Task: estimate the transition-state theory on r2SCAN+rVV10 result for the reaction Si-OH + H2S → Si-SH + H2O of one molecule with one Si-OH bond in amorphous SiO₂ containing one OH for every six silicon atoms (simulated as Si₃₆O₇₅H₆) (for one reaction site picked to give a low-energy transition state, where O joining 1 H and 1 Si at 125° is displaced from Si bonded to 4 O, breaking a 1.61 Å bond) (remark: not checked against measurements; the glass is a bond-switching model; may be several orders of magnitude too high; the highest of 2 saddles; no tunnelling or back reaction).
Answer: log10 of the first-order rate constant in s⁻¹ at 25 °C for a molecule adjacent to the bond -15.2 and log10 of the reaction rate per bond in s⁻¹ at 25 °C, in equilibrium with the gas at 1 bar -17.1

Task: estimate the r2SCAN+rVV10//rev-vdW-DF2 result for the reaction CH3CH(CH3)OH* → CH3CH(CH2)OH* + H* on Mo(110) precovered with 5.3 Br per nm² (1.12 nm² cell) (remark: the same calculation in rev-vdW-DF2 missed its lab check on clean surfaces' barriers; any barrier to entering the layer is left out).
Answer: apparent activation energy relative to the gas-phase reactant 0.01 eV